Formula; Space group; System; Functional; Result
KAg2PSe4; I-42m; -; r2SCAN+rVV10; volume 25.3 Å3/atom
ScAl3O6; R3; -; r2SCAN; "ρ_calc 4.01 g/cm3; decomposition energy (negative if stable) 56 meV per atom; energy of cohesion 6.57 eV/atom"
TiMnGe; No. 189; non-spin-polarized; r2SCAN; volume 13.6 Å3/atom
PdSnF6; R-3; -; HSE06; "calculated direct gap E_g^dir 4.13 eV; ρ_calc 4.53 g/cm3"
HoRuB2; No. 62; -; PBE; "G-modulus 111 GPa; modulus of elasticity 279 GPa"
Ba2Zn3As2O2; No. 139; -; r2SCAN+rVV10; formation energy -1.50 eV/atom
CaRhP; No. 109; -; r2SCAN; volume 19.0 Å3/atom
ordered RbW1.5Mo1.5Te3; No. 174; -; r2SCAN+rVV10; "G-modulus 21 GPa; modulus of elasticity 53 GPa"